Simulation summary

Within PBE, Gd2OsB6 (Pmma) is found to have a density of 9.58 g/cm³, an energy above competing phases of -10 meV/atom, a cohesive energy of 6.50 eV/atom and a states at Fermi level of 0.07 per eV per atom.

Within PBE, Gd3C2Cl3 (P21/m) is found to have a density of 5.53 g/cm³, an energy above competing phases of 12 meV/atom, a cohesive energy of 5.30 eV/atom and a states at Fermi level of 0.34 per eV per atom.

FeGaF6 (P21/c) was studied in r2SCAN, where its density equals 4.12 g/cm³, its energy above competing phases equals 6 meV/atom and its cohesive energy equals 4.35 eV/atom.

Within r²SCAN+D4, As5N2S8Cl5 (P1) is found to have a density of 2.72 g/cm³.